Simulation summary

[DFT (PBEsol)] bcc Cu (remark: doubtful): energy relative to the fcc structure = 35.07 meV/atom